* RuCoNiSi6 (P3m1), at 4.5 GPa: DFT (PBEsol) mean density of states in a window of roughly ±0.2 eV centred on E_F 0.332 states/eV per atom
* Al2 Ga2 N3 Sb1 (Pm, No. 6), -2.25% (001) biaxial strain: DFT (LDA) mean density of states in a window of roughly ±0.2 eV centred on E_F 0.088 states/eV per atom, strain-induced change in total energy 12.16 meV atom⁻¹, ⟨σ_∥⟩ (tension positive) -6.237 GPa
* Fe1 In1 Pd6 (P4/mmm, No. 123), constrained to the FePd6Au lattice: PW91 mean density of states in a window of roughly ±0.2 eV centred on E_F 0.710 states/eV per atom, spin polarisation in the vicinity of the Fermi level -14.78 %, largest atomic spin magnetic moment 3.321 Bohr magnetons
* Ag1 W4 (Fmmm, No. 69), +2.4% (001) biaxial strain: DFT (PBEsol) mean density of states in a window of roughly ±0.2 eV centred on E_F 0.583 states/eV per atom
* Nb1 Ti5 (Pmmm, No. 47): DFT (PBE) mean density of states in a window of roughly ±0.2 eV centred on E_F 1.743 states/eV per atom
* MgMnGe2N4 (Cm): DFT (LDA) mean density of states in a window of roughly ±0.2 eV centred on E_F 0.149 states/eV per atom, spin polarisation in the vicinity of the Fermi level 47.43 %, largest atomic spin magnetic moment 4.507 Bohr magnetons
* O4 V1 W1 (Cmmm, No. 65), +2% (001) biaxial strain: DFT (PBEsol) mean density of states in a window of roughly ±0.2 eV centred on E_F 0.535 states/eV per atom
* Al3 Tl3 Zr2 (P-4m2, No. 115): DFT (r2SCAN) mean density of states in a window of roughly ±0.2 eV centred on E_F 0.475 states/eV per atom
* As1 Te1 (P6_3/mmc, No. 194), B4-type starting model: DFT (LDA) (remark: doubtful) mean density of states in a window of roughly ±0.2 eV centred on E_F 0.604 states/eV per atom
* Mo1 S4 Sn1, 2D form: DFT (PBE) mean density of states in a window of roughly ±0.2 eV centred on E_F 0.380 states/eV per atom
* C1 Nb1 V1 (P3m1, No. 156): vdW-DF-C09 mean density of states in a window of roughly ±0.2 eV centred on E_F 0.569 states/eV per atom, ⟨v_F⟩ 2.442 10⁵ m/s
* C1 Ge3 Si3 Sn1 (Cm, No. 8): DFT (LDA) mean density of states in a window of roughly ±0.2 eV centred on E_F 0.183 states/eV per atom